Simulation summary

Calculations on the W impurity on the (0001) surface of hexagonal ruthenium metal in P6₃/mmc, #194 (unreconstructed, with the B step (close-packed, with a triangular microfacet), on the vicinal (01-19) surface with terraces 10.5 Å wide on average, between A and B steps in turn, one W per 8.1 Å of step, with W in place of a top-layer Ru atom at the step's foot) with GGA-PBEsol (remark: converged only to about 0.04 eV) yield a change in work function (Φ − Φ_clean) of -0.01 eV.
Calculations on the Mg impurity on the (111) surface of cubic copper in Fm3̄m, #225 (unreconstructed, with the A step (close-packed, with a square microfacet), on the vicinal (557) surface with terraces 12.4 Å wide, one Mg per 7.6 Å of step, with Mg attached to the step as an adatom) with GGA-PBEsol (remark: converged only to about 0.04 eV) yield a change in work function (Φ − Φ_clean) of -0.41 eV.
With GGA-PBEsol, we obtain for the solute Ag on the (111) surface of Co in Fm-3m (unreconstructed, with the B step (close-packed, with a triangular microfacet), on the vicinal (332) surface with terraces 11.3 Å wide, one Ag per 7.3 Å of step, with Ag in place of a top-layer Co atom at the step's foot) (remark: converged only to about 0.04 eV) a change in work function (Φ − Φ_clean) of 0.03 eV.